Computed values

At the DFT-HSE06 level, the V 2p3/2 core level of zircon-type LuVO4 (I41/amd) shows a binding energy with respect to the top of the valence band of 513.98 eV.
At the DFT-r2SCAN level, the Cu 2p core level of Cu2HgSiS4 (Pmn21) (reference: copper, in space group 225) shows a binding energy with respect to the top of the valence band of 932.26 eV, a shift in binding energy of -0.44 eV, a core-level binding energy shift due to initial-state effects of -1.49 eV and a screening contribution to the core-level shift of 1.05 eV.
At the DFT-r2SCAN level, the O 1s level in Ba3SiO5 (No. 140) (reference: IrO2, in space group 136) shows a binding energy with respect to the top of the valence band of 528.72 eV, a shift in binding energy of -1.28 eV, a core-level binding energy shift due to initial-state effects of -3.20 eV and a screening contribution to the core-level shift of 1.93 eV.
At the DFT-r2SCAN level, the O 1s core level of beta′-MoO3 (P21/c) (reference: IrO2, in space group 136) shows a binding energy with respect to the top of the valence band of 528.09 eV, a shift in binding energy of -1.91 eV, a core-level binding energy shift due to initial-state effects of -2.82 eV and a screening contribution to the core-level shift of 0.91 eV.
According to DFT-HSE06, the Ba 3d5/2 core level of Ba3In2O6 (I4/mmm) has a binding energy with respect to the top of the valence band of 773.70 eV.
According to DFT-r2SCAN, the N 1s level in ordered Ga0.25Al0.75N (No. 31) (reference: TiN, in space group 225) has a binding energy with respect to the top of the valence band of 394.97 eV, a shift in binding energy of -2.20 eV, a core-level binding energy shift due to initial-state effects of -3.63 eV and a screening contribution to the core-level shift of 1.42 eV.
According to DFT-r2SCAN, the O 1s core level of BaSrTi2O6 (I4mm) (reference: IrO2, in space group 136) has a binding energy with respect to the top of the valence band of 527.76 eV, a shift in binding energy of -2.24 eV, a core-level binding energy shift due to initial-state effects of -3.35 eV and a screening contribution to the core-level shift of 1.11 eV.
According to DFT-r2SCAN, the S 2p core level of 2H-NbS2 (P63/mmc) (reference: 2H-TaS2, in space group 194) has a binding energy with respect to the top of the valence band of 160.77 eV, a shift in binding energy of -0.04 eV, a core-level binding energy shift due to initial-state effects of -0.11 eV and a screening contribution to the core-level shift of 0.07 eV.
According to DFT-r2SCAN, the Ge 3d level in ZnBeGe2As4 (No. 82) (reference: germanium, in space group 227) has a binding energy with respect to the top of the valence band of 29.80 eV, a shift in binding energy of 0.44 eV, a core-level binding energy shift due to initial-state effects of 0.36 eV and a screening contribution to the core-level shift of 0.08 eV.
At the DFT-HSE06 level, the Ta 4f7/2 core level of TaO(PO4) (Pnma) shows a binding energy with respect to the top of the valence band of 23.46 eV.
According to r²SCAN+U, the Fe 2p3/2 level in FeO (No. 12) has a binding energy with respect to the top of the valence band of 709.54 eV.
At the DFT-HSE06 level, the Mo 3d5/2 core level of SrMoO3 (C2/m) shows a binding energy with respect to the top of the valence band of 227.55 eV.
According to DFT-HSE06, the Cs 3d5/2 level in Cs2ZrI6O18 (No. 148) has a binding energy with respect to the top of the valence band of 717.32 eV.
At the DFT-r2SCAN level, the Se 3d core level of FeSbSe (P21/c) (reference: 2H-NbSe2, in space group 194) shows a binding energy with respect to the top of the valence band of 54.27 eV, a shift in binding energy of 1.17 eV, a core-level binding energy shift due to initial-state effects of 1.10 eV and a screening contribution to the core-level shift of 0.07 eV.
According to DFT-HSE06, the Bi 4f7/2 core level of Bi2O3 (P-421c) has a binding energy with respect to the top of the valence band of 155.24 eV.
At the DFT-HSE06 level, the P 2p3/2 core level of In2AsP (I-42d) shows a binding energy with respect to the top of the valence band of 127.87 eV.
According to DFT-r2SCAN, the Se 3d level in Al3CuP2Se2 (No. 115) (reference: 2H-NbSe2, in space group 194) has a binding energy with respect to the top of the valence band of 54.46 eV, a shift in binding energy of 1.36 eV, a core-level binding energy shift due to initial-state effects of 0.51 eV and a screening contribution to the core-level shift of 0.85 eV.
According to DFT-r2SCAN, the Sr 3d core level of KSrPuF6 (P-31c) (reference: strontium, in space group 225) has a binding energy with respect to the top of the valence band of 135.02 eV, a shift in binding energy of 0.82 eV, a core-level binding energy shift due to initial-state effects of -1.91 eV and a screening contribution to the core-level shift of 2.72 eV.
At the DFT-HSE06 level, the O 1s level in γ-MnO2 (No. 12) shows a binding energy with respect to the top of the valence band of 526.93 eV.
At the DFT-HSE06 level, the Cu 2p3/2 level in CuBaP2O7 (No. 2) shows a binding energy with respect to the top of the valence band of 928.98 eV.
At the DFT-HSE06 level, the Sn 3d5/2 core level of SnTa2O6 (C2/c) shows a binding energy with respect to the top of the valence band of 482.27 eV.
At the DFT-HSE06 level, the P 2p3/2 level in wurtzite-derived Zn2PN3 shows a binding energy with respect to the top of the valence band of 130.76 eV.
At the r²SCAN+U level, the Cr 2p3/2 level in CrF3 (No. 167) shows a binding energy with respect to the top of the valence band of 577.96 eV.
According to DFT-HSE06, the Cu 2p3/2 level in Cu2Ca3O5 (No. 71) has a binding energy with respect to the top of the valence band of 929.80 eV.